DFT results

Q: What does PBEsol give for intermetallic ZrZnAl₂ (P4/mmm) (remark: doubtful)?
A: The mean Fermi velocity is 8.027 10⁵ m/s.